Computed values

We ran r2SCAN on HSE06 geometries on La replacing Al adjacent to Y replacing Al (La(Al)–Y(Al)) in α-Al2O3 (charge -1, spin 1/2, about C1 symmetry, nucleus: O with 2 Al at 1.78 to 1.93 Å, 1 Y at 2.08 Å and 1 La at 2.34 Å, 2.08 Å from the atom with the most spin) and found that its nuclear quadrupole coupling constant of ¹⁷O is -4.28 MHz and its Voronoi spin population of the atom is 0.064 electrons. We ran DD-PBE0 on HSE06 geometries on Zr on La's site next to a vacancy of O in hexagonal La2O3 (space group P-3m1) (charge 0, spin 1/2, on the O site with 4 La at a mean 2.39 Å, about Cs symmetry, nucleus: O with 1 Zr at 2.06 Å and 3 La at 2.37 to 2.46 Å, 2.06 Å from the atom with the most spin, mean of 2 alike) (remark: this charge is never the stable one; the sign means little, as η is near 1) and found that its nuclear quadrupole coupling constant of ¹⁷O is -0.68 MHz. We ran r2SCAN on HSE06 geometries on Hf replacing Si adjacent to Li at an interstitial site (Hf(Si)–Li(i)) in α-quartz SiO2 (space group P3_221) (charge 0, spin 1/2, about C2 symmetry, nucleus: O with 2 Si at 1.60 to 1.62 Å, 4.03 Å from the atom with the most spin, mean of 2 alike) (remark: this charge is never the stable one) and found that its nuclear quadrupole coupling constant of ¹⁷O is -4.88 MHz and its Voronoi spin population of the atom is 0.007 electrons. When Ca replacing Ga adjacent to a native Ga interstitial (Ca(Ga)–Ga(i)) in monoclinic Ga2O3 (charge +1, spin 1/2, on the Ga site with 6 O at a mean 2.00 Å, about C1 symmetry, nucleus: O with 3 Ga at 1.86 to 1.99 Å, 2.96 Å from the atom with the most spin) is calculated with r2SCAN on HSE06 geometries (remark: this charge is never the stable one), the nuclear quadrupole coupling constant of ¹⁷O is 5.58 MHz and the Voronoi spin population of the atom is 0.087 electrons. When Fe replacing Hf (Fe(Hf)) in hafnon (HfSiO4) (charge 0, spin 3, about C1 symmetry, nucleus: O with 1 Si at 1.63 Å, 1 Fe at 1.99 Å and 1 Hf at 2.23 Å, 1.99 Å from the atom with the most spin, mean of 2 alike) is calculated with PBEsol on HSE06 geometries (remark: the ground state is unsure; not a gapped ground state in this method; the sign means little, as η is near 1), the nuclear quadrupole coupling constant of ¹⁷O is 2.91 MHz. We ran DD-PBE0 on HSE06 geometries on Mg replacing Hf adjacent to a missing O atom (Mg(Hf)–V(O)) in ferroelectric orthorhombic HfO2 (charge +1, spin 1/2, on the O site with 3 Hf at a mean 2.10 Å, about C1 symmetry, nucleus: O with 1 Mg at 2.06 Å and 3 Hf at 2.10 to 2.21 Å, 2.86 Å from the atom with the most spin) (remark: this charge is never the stable one; the electron may be partly the host's own; the sign means little, as η is near 1) and found that its nuclear quadrupole coupling constant of ¹⁷O is 1.25 MHz. We ran r2SCAN on HSE06 geometries on As replacing Ge adjacent to a missing Ge atom (As(Ge)–V(Ge)) in rutile GeO2 (space group P4_2/mnm) (charge -2, spin 1/2, about C1 symmetry, nucleus: O with 2 Ge at 1.91 to 1.92 Å, with the most spin) and found that its nuclear quadrupole coupling constant of ¹⁷O is -11.3 MHz and its Voronoi spin population of the atom is 0.793 electrons. We ran r2SCAN on HSE06 geometries on Li on Mg's site next to Ti on Mg's site in MgO (space group Fm-3m) (charge 0, spin 1/2, about Cs symmetry, nucleus: O with 5 Mg at 2.11 to 2.13 Å and 1 Ti at 2.13 Å, 2.13 Å from the atom with the most spin) and found that its nuclear quadrupole coupling constant of ¹⁷O is -0.69 MHz and its Voronoi spin population of the atom is 0.027 electrons.